DFT results

Within PBEsol, Y4Pt4SnGe3 (space group P-43m) (remark: doubtful: the cell and its end members may not have kept one structure) is found to have an energy of mixing ΔE_mix (reference states: YPtSn and YPtGe, both in space group F-43m) of 9.780 meV per atom.